First-principles data

crystal & space group & theory & result \\
\hline
AgAlPd₇ & #44 & DFT-r2SCAN & average bond length from Ag to its 12 closest atoms 2.795 angstrom \\
Ag₂Pt₂Ta & #8 & DFT-r2SCAN & average bond length from Ag to its 12 closest atoms 2.853 angstrom; average bond length from Pt to its 12 closest atoms 2.840 angstrom \\
Ag₃Cu₂Rh₄ & #71 & DFT-r2SCAN & average bond length from Ag to its 12 closest atoms 2.750 angstrom \\
AgAu₄In & #5 & DFT-r2SCAN & average bond length from Ag to its 12 closest atoms 2.951 angstrom; average bond length from Au to its 12 closest atoms 2.949 angstrom \\
Ag₅Pd₃ & #12 & DFT-r2SCAN & average bond length from Ag to its 12 closest atoms 2.849 angstrom; average bond length from Pd to its 12 closest atoms 2.842 angstrom \\
AgHg₃Pd₃ & #12 & DFT-r2SCAN & average bond length from Ag to its 12 closest atoms 2.959 angstrom; average bond length from Hg to its 12 closest atoms 2.943 angstrom \\
Ag₃CuTi₄Zr₄ & #8 & DFT-r2SCAN & average bond length from Ag to its 12 closest atoms 2.987 angstrom; average bond length from Cu to its 12 closest atoms 2.964 angstrom \\
Ag₅Mg₂Pd₅ & #12 & DFT-r2SCAN & average bond length from Ag to its 12 closest atoms 2.839 angstrom \\